DFT results

Calculations on the (100) facet of Ce₂PbPd₂ (space group P4/mbm) (t_film = 3.9 Å) with r2SCAN yield a work function of 3.25 eV. With PBEsol, we obtain for the (100) surface of RuPdGeSi (space group Pmn21) (9.4 Å film) a work function of 4.70 eV. With optB88-vdW, we obtain for the (101) surface of Fe2Co2Pd (space group I4/mmm) (10.9 Å film) a work function of 4.23 eV. With PBEsol, we obtain for the (001) surface of K2NiCl4 (space group I4/mmm) (15.0 Å film) (remark: doubtful) a work function of 3.93 eV. Calculations on the (010) facet of NiSc₃Zn₂ (space group Cmmm) (t_film = 13.7 Å) with MS-PBEl yield a work function of 3.82 eV. With r2SCAN, we obtain for the (11-20) surface of SrZn2In (space group R3m) (8.8 Å film) a work function of 3.54 eV. With PBEsol, we obtain for the (001) facet of Al₆CoRh₂Ru₃ (space group Immm) (t_film = 12.5 Å) a work function of 4.83 eV. With LDA, we obtain for the (010) facet of Co₂LaZn₅ (space group Immm) (t_film = 10.8 Å) a work function of 4.23 eV. With PBEsol, we obtain for the (001) facet of AlNi₂P (space group P2₁/c) (t_film = 7.8 Å) a work function of 4.65 eV. With vdW-DF-C09, we obtain for a free-standing 2D crystal of Hf₂Se₆Ta (space group R-3) (2L) a work function of 5.07 eV. With LDA, we obtain for a free-standing 2D crystal of NbS₂ a work function of 5.51 eV. Calculations on the (11-20) facet of AlRu₄Ta₃ (space group R-3m) (t_film = 10.9 Å) with r2SCAN yield a work function of 4.70 eV. With PBEsol, we obtain for the (110) surface of CaY2Cu (space group P4/mmm) (12.4 Å film) a work function of 2.96 eV. With optPBE-vdW, we obtain for the (100) facet of BaIn₂Ir₄Sn₄ (space group I-42m) (t_film = 10.6 Å) a work function of 4.32 eV. Calculations on the (100) facet of CMn₂Sc₂Si₂ (space group I4/mmm) (t_film = 9.4 Å) with r2SCAN (remark: doubtful) yield a work function of 3.89 eV. With r2SCAN+rVV10, we obtain for the (110) facet of rock-salt AsSn (space group Fm-3m) (t_film = 16.2 Å) a work function of 4.71 eV.